{"formula": "rhombohedral BiAlF6", "sg": "R-3", "case": "pressure: 4 GPa", "xc": "HSE06", "remark": "without LO-TO splitting", "highest optical phonon frequency at Γ [cm-1]": 604}
{"formula": "orthorhombic Al3BP2As2", "sg": "Pmm2", "xc": "MGGAC", "calculated E_g^dir [eV]": 1.504}